Computed values

The band of the bend of OH bonded to Ge (the higher in wavenumber of 2 such; one mode per cell) at the reacting site after the step Ge-O-H* + HfCl4 → Ge-O-HfCl3* + HCl (earlier: GeCl4 binds at O-H and loses Cl as HCl, then H2O replaces the grafted group's Cl with OH, releasing HCl (three times)) on α-cristobalite SiO2(101) with 4.9 single silanols per nm² (1.6 nm² cell) was studied in GGA-PBEsol (remark: not checked against measurements; the product may have lower forms), where its infrared intensity (per cell, field normal to the surface) equals 6.6 km/mol.